Computed values

In3Cd2Cu3Si4S16 (P-4, No. 81) by r²SCAN => formation enthalpy -0.7 eV per atom